An O atom (bonded to 1 In, 1 Ga and 1 Zn; 2.77 Å from the defect) at an O vacancy holding one H (charge +1; as H on metal; the missing O was bonded to 1 In, 1 Ga and 1 Zn; nearest metals Ga at 2.0 Å, Zn at 2.0 Å, In at 2.5 Å, Zn at 3.2 Å and In at 3.4 Å) in amorphous InGaZnO4 was studied in LAK on r2SCAN geometries (remark: such values missed their lab check; a learned potential made the glass), where its C_Q (e²qQ/h) of ¹⁷O equals 3.78 MHz.